Calculations on a neutral S vacancy (site 2 of 4) in a sheet of PtHf$_{3}$S$_{8}$ (36-atom supercell) with r2SCAN+D3(BJ) yield an electron affinity of 4.95 eV.
Calculations on the CuHfGe$_{2}$ (101) surface [No. 129] (t$_{film}$ = 6.9 Å) with HSE06 yield a density of states within about 0.2 eV of the Fermi level of 0.459 states/eV per atom.
Calculations on the SnIn$_{2}$ZnSb$_{4}$ (100) surface [No. 121] (t$_{film}$ = 9.6 Å) with PBEsol yield an electron affinity of 4.46 eV.
Calculations on Ni$_{2}$PdCo [No. 187] with PBEsol+DMFT yield a largest lasting moment of a d shell in the paramagnet of 1.203 μB, a largest instantaneous moment of a d shell of 1.754 μB and a mass enhancement of the quasiparticles of 2.609.
Calculations on Ge replacing P (next to 1 P) in Ba$_{5}$P$_{4}$ [No. 64] (site fraction 1/16) with HSE06 (remark: doubtful) yield a calculated widest gap near the Fermi level of 0.654 eV.
With r2SCAN, we obtain for Si replacing Pt in A15 PtNb$_{3}$ [No. 223] (site fraction 1/8) a substitution energy of -0.36 eV.
Calculations on La$_{4}$B$_{2}$O$_{3}$N$_{2}$ [No. 8] with PBEsol yield a mean distance from N to its nearest neighbour of 1.474 Å and a mean distance from O to its nearest neighbour of 1.854 Å.
Calculations on neutral antisite Se on the Sn sublattice (next to 5 S and 1 Se) in a sheet of Sn$_{3}$S$_{4}$Se$_{2}$ (27-atom supercell) with HSE06@PBE yield an electron affinity of 4.73 eV.
Calculations on Ir$_{7}$Ti$_{4}$Si$_{6}$ [No. 229] with r2SCAN yield a lattice constant a of 7.882 Å.
With HSE06, we obtain for the PdTi$_{2}$N (11-20) surface [No. 194] (t$_{film}$ = 4.4 Å) (remark: doubtful: it includes the strain energy of another functional's geometry) a surface energy of 2.13 J/m2.
Calculations on a neutral Hf vacancy in HfSrO$_{3}$ [No. 167] (30-atom supercell) with r2SCAN (remark: doubtful: the cell's symmetry or starting geometry may have kept it from a lower structure) yield a largest spin moment on one atom of 0.541 μB.
Calculations on the (10-10) surface of Sc6IrAs2 [P-62m] (6.3 Å film) with r2SCAN yield a work function of 3.14 eV.
With MACE-MPA-0 (machine-learned potential), we obtain for Cd substituting for Zn in YHfZn2 [P4/mmm] (1 in 16) a substitution energy of 0.40 eV.
Calculations on Cd replacing In (site 2 of 2) in In$_{2}$YKCl$_{6}$ [No. 146] (site fraction 1/6) with r2SCAN+rVV10 (remark: doubtful: it relaxed to a cell whose proportions differ from the given one's by over 8%) yield a substitution energy of 1.14 eV.
With HSE06, we obtain for In$_{5}$Rh$_{2}$Ba [No. 71] a calculated band gap of 0.00 eV.
With r2SCAN+SOC, we obtain for MgLaGa2Al [I-4m2] a calculated band gap of 0.00 eV.
With PET-OMat-S (machine-learned potential), we obtain for a neutral Mo vacancy (site 3 of 3) in ordered W$_{0.25}$Mo$_{0.75}$C [No. 31] (32-atom supercell, referenced to the pure elements) a formation energy of 5.86 eV.
With r2SCAN, we obtain for the Mo$_{6}$WNb$_{3}$ (010) surface [No. 11] (t$_{film}$ = 4.5 Å) a density of states within about 0.2 eV of the Fermi level of 1.248 states/eV per atom.
Calculations on the PtU$_{2}$C$_{2}$ (110) surface [No. 139] (t$_{film}$ = 9.8 Å) with CHGNet 0.3.0 (machine-learned potential) yield a surface energy of 0.93 J/m2.
Calculations on AuNi$_{5}$ [No. 65] with PBEsol+DMFT yield a largest lasting moment of a d shell in the paramagnet of 0.356 μB, a largest instantaneous moment of a d shell of 1.034 μB and a mass enhancement of the quasiparticles of 2.433.
Calculations on Zr [Fm-3m] with r2SCAN+rVV10 yield a density of states within about 0.2 eV of the Fermi level of 1.416 states/eV per atom and a mean Fermi velocity of 4.951 10⁵ m/s.
With PBEsol, we obtain for RuTiHf [No. 63] a volume of 16.4 Å³/atom.
With PBEsol+DMFT, we obtain for SnFeLaN [No. 129] a largest lasting moment of a d shell in the paramagnet of 1.895 μB, a largest instantaneous moment of a d shell of 2.325 μB and a mass enhancement of the quasiparticles of 4.654.
With PET-OMat-S (machine-learned potential), we obtain for YNpSb2 [P4/mmm] a shear modulus (Hill average) of 29.01 GPa, a Young's modulus (Hill average) of 74.25 GPa, an elastic constant C11 of 92.46 GPa, an elastic constant C12 of 63.92 GPa, an elastic constant C13 of 10.79 GPa and an elastic constant C33 of 150.4 GPa.
With PBEsol, we obtain for the PtIrGe$_{4}$ (110) surface [No. 141] (t$_{film}$ = 8.4 Å) a work function of 4.83 eV.
With rev-vdW-DF2, we obtain for C11b AlCr$_{2}$ [No. 139] a density of states within about 0.4 eV of the Fermi level of 0.769 states/eV per atom.
Calculations on ordered Sc$_{0.2}$In$_{0.8}$N [No. 87] with r2SCAN yield a hole mass (harmonic mean over directions) of 0.551 m_e.
Calculations on Ga substituting for Si in Cu2SiSe3 [Cmc21] (1 in 6) with r2SCAN yield a substitution energy of -0.66 eV.
With r2SCAN, we obtain for a neutral Ga interstitial in In2Ga2STe5 [Cm] (30-atom cell) a largest shift of a host atom of 0.882 Å.
Calculations on ordered PtSe$_{1.5}$S$_{0.5}$ [No. 10] with TM (remark: doubtful: it includes the strain energy of another functional's geometry) yield a formation energy of -0.36 eV/atom.
With r2SCAN+D3(BJ), we obtain for ordered Hf$_{0.6}$Ti$_{0.4}$S$_{2}$ [No. 12] a formation energy of -1.76 eV/atom.
With r2SCAN, we obtain for Fe replacing Cu in Zn$_{3}$Cu$_{2}$Hf$_{3}$ [No. 189] (site fraction 1/6) a substitution energy of -0.06 eV.